formula & symmetry & case & method & surface energy γ [J/m²] \\
\hline
ZrRuP & Pnma & (010) surface, 3.9 Å film & PBEsol & 2.5 \\
IrNiGe$_2$(010) slab & P2$_1$/m, no. 11 & 5.4 Å thick film & PBEsol & 1.8 \\